Simulation summary

| compound | symmetry | method | magnetic moment [μ_B/atom] |
|---|---|---|---|
| CuCo3 | P-6m2 | DFT (PBE) | 1.25 |